DFT results

orthorhombic Mn-Ga compound MnGa4 (space group Pnnm) (double counting: following, bands: pbesol, kelvin: 600) was studied in PBEsol+DMFT at 600 K, where its magnetic ions' share of the states at the poorer edge of the gap by DMFT, taken as 0 if there is no gap or a wide band sets it equals 0.00 %.
Within PBEsol+DMFT at 600 K with J = 0.2 eV and a fixed double counting, paramagnetic, tetragonal manganese iron boride (Mn2FeB2) (space group P4/mbm) (j: 0.2, double counting: fixed, bands: pbesol, kelvin: 600) is found to have a paramagnet's gap by DMFT of 0.0 eV, a mass enhancement by DMFT of 1.53, an electronic heat capacity coefficient γ by DMFT, per formula unit of 33.9 mJ/(mol K²), a paramagnet's largest lasting local moment along one axis by DMFT of 0.44 μB and a largest instantaneous local moment along one axis by DMFT of 1.70 μB.
Ti15VO24 (space group P1) was studied in r2SCAN meta-GGA, where its bulk modulus equals 230 GPa.
Within r2SCAN+rVV10, a (010)-oriented surface of monoclinic BeAlSiO4(OH) (space group P21/c) is found to have a surface energy of 0.88 J/m².
α-NaAlH4 was studied in r2SCAN meta-GGA, where its shear modulus equals 15 GPa and its Young's modulus equals 36 GPa.
The (10-2) surface of BaCaP4O12 (space group P21/c) was studied in r2SCAN+rVV10, where its surface energy equals 0.71 J/m².
tetragonal Co-Ni-Ga compound CoNiGa2 (space group P4/mmm) was studied in r2SCAN meta-GGA, where its shear modulus equals 72 GPa and its Young's modulus equals 191 GPa.
Within HSE06 hybrid DFT, monoclinic KCaSiO3(OH) (space group P21) is found to have a calculated least direct gap of 6.19 eV.
orthorhombic niobium hydride (Nb5H4) (space group Cccm) was studied in r2SCAN meta-GGA, where its density equals 7.68 g/cm³, its energy above competing phases equals -3 meV/atom, its cohesive energy equals 4.88 eV/atom and its states at Fermi level equals 0.23 per eV per atom.
Within r2SCAN meta-GGA, a (110)-oriented surface of cubic Ti-Pt-Ga compound Ti6PtGa (space group Pm-3) is found to have a work function of 3.34 eV.
Within r2SCAN meta-GGA, monoclinic zinc tantalum oxide (Zn3Ta2O8) (space group C2/c) is found to have a bulk modulus of 133 GPa.
Within HSE06 hybrid DFT, tetragonal bismuth nickel oxide (Bi2NiO6) (space group P42/mnm) is found to have a largest atomic moment of 1.72 μB, a magnetisation of 0.00 T and a lead of parallel spins over the best other order of -8 meV per magnetic atom.